Calculated properties

compound  space group  system  functional  result
MgRhIr₂O₈  Immm, No. 71  -  DFT (r2SCAN)  bulk elastic modulus 224 GPa
HfTaB₃  Cmcm, No. 63  (010) face  DFT (r2SCAN)  surface formation energy 4.01 J m⁻²
ZrGe (zirconium monogermanide)  Cmcm, No. 63  (111) face  DFT (r2SCAN)  surface formation energy 1.19 J m⁻²
Sc₃SbSe₆  C2/m, No. 12  -  r2SCAN+rVV10  shear elastic modulus 33 GPa; modulus of elasticity in tension 81 GPa
EuCoP  P6₃/mmc, No. 194  -  DFT (r2SCAN)  bulk elastic modulus 90 GPa
CsHf10Te4  P4/mmm  -  r2SCAN+rVV10  ρ_calc 9.73 g/cm^3; energy relative to competing phases 21 meV atom⁻¹; cohesive energy of the solid 5.70 eV/atom; electronic density of states at the Fermi level N(EF) 0.57 per eV per atom
ThMg₂TlP₂N  P4/nmm, No. 129  -  r2SCAN+rVV10  ρ_calc 6.28 g/cm^3; cohesive energy of the solid 4.47 eV/atom
Na₂AuAs  Cmcm, No. 63  elements: metals  DFT (r2SCAN)  ΔE for the lowest-energy site swap of two unlike atoms 1.49 eV
Sc₇Ti₂₂TaW₃N₃₃  Cm, No. 8  -  DFT (r2SCAN)  ΔHf -1.80 eV/atom
Y₄HfN₅  C2/m, No. 12  -  DFT (r2SCAN)  calculated energy gap 0.00 eV
Rb2Hf3Te7  P63/m  -  r2SCAN+rVV10  shear elastic modulus 12 GPa; modulus of elasticity in tension 31 GPa
CuAlSe2  Pmc21  (010) surface  r2SCAN+rVV10  semilocal ionization energy 4.91 eV; electron affinity Eea calculated with a semilocal XC functional 3.57 eV
InGa₂F₉  P321, No. 150  -  DFT (r2SCAN)  ρ_calc 4.65 g/cm^3; energy relative to competing phases 25 meV atom⁻¹; cohesive energy of the solid 4.18 eV/atom
BaTe₃ (barium tritelluride)  P-42₁m, No. 113  -  r2SCAN+rVV10  ΔHf -1.08 eV/atom
Ti₆CN₅  C2/m, No. 12  -  DFT (r2SCAN)  ΔHf -1.81 eV/atom
Ni₂₁B₂₀  C2/m, No. 12  (111) face, spin polarisation off  DFT (r2SCAN)  surface formation energy 1.62 J m⁻²
NiSc₅Nb₆O₂₄  P2/c, No. 13  (010) face  DFT (r2SCAN)  E_ads(H) on an anion -2.34 eV
SrCaSiB₂O₇  Cmm2, No. 35  -  HSEsol  ΔHf -3.01 eV/atom
Y₅TaWO₁₂  C2, No. 5  neutral point defect V_W, tungsten-rich environment  DFT (r2SCAN)  E_form 1.86 eV
Ag₂Nb₂MoO₈F₂  Aem2, No. 39  -  r2SCAN+rVV10  total magnetic moment per atom 0.00 μB per atom
MgSc₆Hf(AsO₄)₈  I-42m, No. 121  -  DFT (r2SCAN)  shear elastic modulus 75 GPa; modulus of elasticity in tension 195 GPa
LiCaYMgS₄  P2/m, No. 10  -  r2SCAN+rVV10  atomic volume 20.1 Å³ per atom
ordered Cd₀.₂₅Zn₀.₇₅O  P3m1, No. 156  point defect Li_Zn  r2SCAN, against HSE06's band edges  deepest defect level measured from the nearest band edge 0.17 eV; acceptor ionization energy 0.17 eV
Li₂Pt₂Ti₂O₉  P-3c1, No. 165  -  DFT (r2SCAN)  bulk elastic modulus 119 GPa